Simulation summary

* hydroxylated monoclinic HfO2(-111), with 2.3 terminal OH and 2.3 bridging OH per nm², surface Hf atom (bonded to 6 O, and to O of the adsorbate; 1.8 Å below the adsorbate-free surface's top heavy atom) beside intact adsorbed CF3COOH, coverage 0.76 per nm²: PBEsol ΔSCF on r2SCAN+rVV10 geometries (remark: its lab check passed, but had no case like this; its calibration, in a metal, may not carry over; at best metastable, as a reacted form is lower; a bond of the surface opens; less sure for a transition metal in a compound) Hf 4f7/2 BE (vs. E_vac of the adsorbate-free surface, one-point calibration to experiment) 21.15 eV